Calculated properties

Formula & Symmetry & System & lab value & Functional & Remark & Result \\
\hline
ZnTiO$_{3}$(1 0 0) surface & #2 & 9.9 Å slab & bulk ZnTiO3 (R-3): band gap 3.1 eV & r2SCAN+D3(BJ) & - & calculated energy gap 3.6 eV \\
PtNi3 & C2/m & - & - & HSE06 & - & N(E) within ~0.2 eV of E$_{F}$ 0.258 states/eV per atom; spin polarization around the Fermi energy -11.62 %; largest local spin magnetic moment μ$_{spin}$ 1.104 Bohr magnetons \\
GeTe(0 0 1) surface & #83 & 9.9 Å slab & - & HSE06 & - & E$_{vac}$ − E$_{VBM}$ 5.4 eV \\
Zn5SeTe4 & I-4m2 & (100) surface, 4.2 Å film & - & r2SCAN+SOC & doubtful: it includes the strain energy of another functional's geometry & surface energy σ 0.3 J m⁻² \\
Co$_{2}$Cu$_{2}$Al(1 0 1) surface & #139 & 8.2 Å slab & - & HSE06 & doubtful: the cells may be in different spin or electronic states, so their differences needn't come from the stated change & N(E) within ~0.2 eV of E$_{F}$ 0.260 states/eV per atom; spin polarization around the Fermi energy -4.27 %; largest local spin magnetic moment μ$_{spin}$ 1.932 Bohr magnetons \\
2H-NbS2 & P63/mmc & Ge substituting for S, 25% Ge & - & HSE06 & - & N(E) within ~0.4 eV of E$_{F}$ 0.404 states/eV per atom \\
MgCdGe & #216 & - & - & r2SCAN & - & average volume per atom 22 Å3/atom \\
Mo3GaSe3 & P63/m & Al substituting for Ga, 1 in 4 & - & PBEsol & - & substitution energy 0.5 eV \\
BaPb2Br3I3 & P-6 & - & - & PET-OMat-S+D3(BJ) (machine-learned potential) & - & θ$_{D}$^el 151.9 K \\
ordered AlP$_{0.5}$As$_{0.5}$ & #11 & - & - & r2SCAN & - & CBM effective mass 0.22 mₑ \\
SbP & #160 & 2D form, 1 ML & - & rVV10 & - & CBM effective mass 0.26 mₑ \\
HMnOCl & #36 & neutral manganese vacancy ($\mathrm{V_{Mn}}$), 32-atom host supercell & - & r2SCAN+rVV10 & - & cell spin magnetic moment 5.001 Bohr magnetons; largest local spin magnetic moment μ$_{spin}$ 4.399 Bohr magnetons \\
ordered In$_{0.125}$Ga$_{0.25}$Al$_{0.625}$N & #115 & neutral gallium antisite on the aluminum site ($\mathrm{Ga_{Al}}$) (site 2 of 2), 32-atom host supercell & - & HSE06 & - & calculated max. energy gap near E$_{F}$ 3.722 eV; calculated E$_{gap}$ (HOMO-LUMO) 3.722 eV \\
L12 AuCu$_{3}$ & #221 & tungsten on the gold site ($\mathrm{W_{Au}}$), 1 out of 8 & - & r2SCAN & - & N(E) within ~0.4 eV of E$_{F}$ 0.368 states/eV per atom \\
CuInSn$_{2}$ & #123 & - & - & r2SCAN+SOC & - & heat of formation 0.2 eV atom⁻¹ \\
AgIBr2 & C2/m & - & - & LDA & doubtful: the gap is so narrow that the bands may be inverted & directional harmonic mean hole mass ⟨1/m$_{h}$*⟩⁻¹ 1.220 mₑ \\